r2SCAN+D3(BJ) predicts that O$_\text{Cl}$ in BeCl$_{2}$ (beryllium dichloride) [C2/c, monoclinic] (1 in 20) has a unit cell dimension a of 7.253 Å, a cell length b of 9.790 Å, a c lattice constant of 5.116 Å, an avg. dopant–NN distance (2 neighbors) of 1.596 Å and a relative change in volume per atom of -1.029 %.
PBEsol gives RbNaTa$_{4}$O$_{12}$ [F$\bar{4}$3m, cubic] a DOS near E$_{F}$ (about ±0.4 eV) of 0.547 states/eV per atom.
PBEsol gives WC-type niobium mononitride (11$\bar{2}$0) [P$\bar{6}$m2, hexagonal] (10.3 Å film) a specific surface energy of 3.21 J/m^2.
revPBE predicts that Cs$_{2}$LiVS$_{4}$ (100) [Fddd, orthorhombic] (5.8 Å film) (remark: doubtful: it includes the strain energy of another functional's geometry) has a specific surface energy of 0.65 J/m^2.
LDA gives MnCo (11$\bar{2}$0) [P$\bar{6}$m2, hexagonal] (8.5 Å film) (remark: doubtful) a workfunction of 4.72 eV.
r2SCAN+D3(BJ) predicts that a 2D form of Janus SnSSe [P3m1, trigonal] (1 layer) (remark: doubtful) has an electron affinity χ of 5.38 eV.
LDA gives TiVO$_{4}$ [Cmmm, orthorhombic] a unit cell dimension a of 6.375 Å, a cell length b of 6.437 Å, a c lattice constant of 2.849 Å, a calculated density of 4.625 g/cm^3, an average nearest-neighbour interatomic distance of 1.902 Å and a shortest interatomic distance d$_{min}$ of 1.894 Å.
PBEsol predicts that TlAs [F-43m] (remark: doubtful) has a DOS near E$_{F}$ (about ±0.2 eV) of 0.106 states/eV per atom.
LDA predicts that a 2D form of VS$_{2}$ (vanadium(IV) sulfide) [P$\bar{3}$m1, trigonal] (2 layers) has a workfunction of 5.77 eV.
PBEsol gives the (11$\bar{2}$0) surface plane of LaYO$_{3}$ (lanthanum yttriate) [P3m1, trigonal] (5.7 Å film) an ionization potential (IP) of 3.89 eV.
PET-MAD-S 1.6+D3(BJ) (machine-learned potential) predicts that CsKBr$_{2}$ (11$\bar{2}$0) [R$\bar{3}$m, rhombohedral] (5.0 Å film) has a specific surface energy of 0.25 J/m^2.
PBE gives beta-gallia (100) (18.2 Å film) a specific surface energy of 0.46 J/m^2.
PBEsol gives neutral Fe$_\text{Ni}$ (site 2 of 2) in FeCoNi$_{2}$B$_{4}$ [Pm, monoclinic] (32-atom cell, from the pure elements) (remark: doubtful: it includes the strain energy of another functional's geometry) a formation energy of -0.44 eV.
PBE gives the (111) surface of L12 MnPt3 [Pm-3m] (4.5 Å film) a workfunction of 5.18 eV.
PBE predicts that neutral V$_\text{S}$ (site 3 of 6) in HgZn$_{7}$S$_{6}$Te$_{2}$ [P3m1, trigonal] (48-atom cell, from the pure elements) (remark: doubtful: it includes the strain energy of another functional's geometry) has a formation energy of 0.74 eV.
PBEsol predicts that TlInBi$_{2}$ [Pmma, orthorhombic] has a bulk modulus B of 46 GPa.